Simulation summary

compound & symmetry & case & method & result \\
\hline
NbMo3S7Se & P3m1 & - & PBE+D3(BJ) & D(E) averaged from about 0.4 eV below to about 0.4 eV above EF 0.196 states/eV per atom \\
MoW5(010) surface & Cmmm & 6.7 Å thin film & LDA & vacuum work function 4.8 eV \\
HfTiS2Se2 & Pm & sheet, 2 layers & PBE & vacuum work function 5.5 eV \\
BeZnSTe & Cm & (010) surface, 5.8 Å film & PBEsol & E_vac − E_CBM 4.2 eV \\